SrBeO2 in R-3c | DD-r2SCANH with spin-orbit coupling | theoretical band gap: 7.25 eV
NaCu2S2 in R-3m | r2SCAN+rVV10 | formation energy: -0.61 eV/atom